Formula & Space group & Case & Functional & Remark & Result & measured \\
\hline
monoclinic dipotassium pentaselenide & C2/m, #12 & - & TM & doubtful: it includes the strain energy of another functional's geometry & heat of formation -0.62 eV atom⁻¹ & - \\
tetragonal LaPtAuGa2 & P4/nmm, #129 & - & LDA & - & calculated band gap 0.00 eV & - \\
tetragonal Y5Pd4Ga & P4/mmm, #123 & - & HSE06 & - & electronic DOS in a window of about ±0.2 eV centered on the Fermi energy 0.471 states/eV per atom & - \\
gillardite (H6Cu3NiO6Cl2) & - & neutral point defect V_O, 36 atoms/cell & PBEsol & doubtful: the moment doesn't fit the electron count, so bands are partly filled on this k-mesh & electronic DOS in a window of about ±0.4 eV centered on the Fermi energy 0.248 states/eV per atom; spin polarization near E_F -8.58 %; net spin magnetisation per cell 5.649 μ_B; maximum atom-resolved spin moment 1.529 μ_B & - \\
tetragonal CoPd2Al3 & P4/mmm, #123 & (110) face, film thickness 4.1 Å & PET-OMat-S (machine-learned potential) & - & surface formation energy 1.51 J m⁻² & - \\
triclinic GaAl2N2As & P1, #1 & neutral point defect V_Al (next to 1 N), relative to the pure elements, supercell of 24 atoms & r2SCAN & - & E_form 2.30 eV & - \\
In4P3Sb & Pmm2 & neutral Sb vacancy, 32-atom cell & PBEsol & doubtful: the result may have an error that comes from the set-up or the analysis & maximum atom-resolved spin moment 0.060 μ_B & - \\
Y3Sc4InN8 & P-4m2 & P substituting for N (site 2 of 4), 1 in 16 & r2SCAN & - & lattice parameter a 4.755 angstrom; c 9.426 angstrom; average nearest-neighbor distance at the 6-coordinate dopant site 2.498 angstrom; per-atom volume change ΔV/V_0 3.850 % & - \\
MgSnIn4S8 & R3m & Pb substituting for In (6-fold site), 1 in 8 & AM05 & - & electronic DOS in a window of about ±0.4 eV centered on the Fermi energy 0.158 states/eV per atom & - \\
monoclinic Y3Cu2Ga9 & C2/m, #12 & - & optPBE-vdW & - & electronic DOS in a window of about ±0.4 eV centered on the Fermi energy 0.347 states/eV per atom & - \\
monoclinic CuAgBiF8 & Cm, #8 & - & optB88-vdW & - & net magnetic moment μ 0.00 μ_B/atom & - \\
NaCaP & F-43m & (110) surface, 19.0 Å film & LDA & - & calculated band gap 1.27 eV & - \\
tetragonal Rh3Pt12Cu & P4/mmm, #123 & - & PET-OMat-S (machine-learned potential) & - & polycrystalline shear modulus in the Voigt-Reuss-Hill approximation 68.08 GPa; E_VRH 185.9 GPa; C11 295.2 GPa; C12 200.3 GPa; C13 197.8 GPa; C33 291.8 GPa & - \\
tetragonal Ag6InAl & P4/mmm, #123 & point defect Cd_Ag (next to 8 Ag, 2 Al and 2 In), substituted fraction x = 1/24 & r2SCAN & - & electronic DOS in a window of about ±0.4 eV centered on the Fermi energy 0.277 states/eV per atom & - \\
V3C2 & Cmcm & (010) surface, 18.6 Å film & r2SCAN & - & electronic DOS in a window of about ±0.2 eV centered on the Fermi energy 0.531 states/eV per atom & - \\
zinc aluminate spinel & - & point defect Sc_Al, substituted fraction x = 1/16 & HSE06 & - & calculated widest band gap in the vicinity of the Fermi level 5.901 eV; calculated occupied-unoccupied gap 5.901 eV & - \\
rhombohedral CsHSe & R3m, #160 & point defect Te_Se, substituted fraction x = 1/16 & LDA & doubtful: it includes the strain energy of another functional's geometry & substitution energy E_sub 0.55 eV & - \\
tetragonal Pt5Pd & P4/mmm, #123 & neutral point defect V_Pt (site 3 of 3), 24 atoms/cell & LDA (VWN) & - & electronic DOS in a window of about ±0.4 eV centered on the Fermi energy 1.531 states/eV per atom & - \\
hexagonal Mg3YSc3 & P63/m, #176 & (0001) face, film thickness 13.1 Å & OFR2 & doubtful: it includes the strain energy of another functional's geometry & surface formation energy 1.07 J m⁻² & - \\
tetragonal dizinc titanate & - & point defect Ga_Ti, substituted fraction x = 1/4 & r2SCAN & - & substitution energy E_sub 5.61 eV & - \\
inverse Heusler Mn2CoGa & - & (110) face, film thickness 4.0 Å & HSE06 & doubtful: it includes the strain energy of another functional's geometry & surface formation energy 0.68 J m⁻² & - \\
monoclinic InGaSSe & P2/m, #10 & - & LDA & - & calculated minimum vertical band gap 1.431 eV & - \\
orthorhombic SrCo2GeN & Cmcm, #63 & (100) face, film thickness 5.8 Å & PBEsol & - & calculated band gap 0.00 eV & - \\
rhombohedral Mg2La3Al7 & R-3m, #166 & neutral point defect V_Mg, relative to the pure elements, supercell of 48 atoms & r2SCAN & - & E_form 0.71 eV & - \\
orthorhombic Ta5Pt & Cmmm, #65 & - & PBEsol & - & heat of formation -0.24 eV atom⁻¹ & - \\
triclinic cupric tungstate & P-1, #2 & (110) face, film thickness 10.3 Å & r2SCAN & not the ground state & maximum atom-resolved spin moment 0.713 μ_B & - \\
Na2LaReN4 & C2 & - & EV93 & - & calculated band gap 2.07 eV & - \\
Sc2Pd2Ga & Immm & (100) surface, 6.4 Å film & PBEsol & - & workfunction 4.12 eV & - \\
D022 VAl3 & I4/mmm & (100) surface, 3.7 Å film & LDA & - & net magnetic moment μ 0.37 μ_B/atom & - \\
Mn3Fe2Co & Cmm2 & - & MACE-MPA-0 (machine-learned potential) & without LO-TO splitting & highest phonon wavenumber at q = 0 (without LO–TO splitting) 217 cm⁻¹ & - \\
chalcopyrite AISe & - & point defect Tl_In, substituted fraction x = 1/8 & HSE06 & - & calculated widest band gap in the vicinity of the Fermi level 0.772 eV; calculated occupied-unoccupied gap 0.772 eV & undoped AgInSe2 (chalcopyrite, I-42d): band gap 1.24 eV (300 K) \\
tetragonal LaPt2ZnSi & P4/nmm, #129 & (100) face, film thickness 6.3 Å & HSE06 & doubtful: it includes the strain energy of another functional's geometry & surface formation energy 1.13 J m⁻² & - \\